reaction RhCl(CO)₂* → RhCl(CO)* + CO* on Al/Rh-terminated RhAl(110) precovered with 11.9 H per nm², 1.01 nm² cell | rev-vdW-DF2 (remark: the saddle has no imaginary mode on a rigid slab) | Rh-C distance in the transition state (breaking bond): 3.13 Å | net Bader charge on the adsorbate in the transition state: -1.32 e | zero-point correction to the forward barrier: -0.02 eV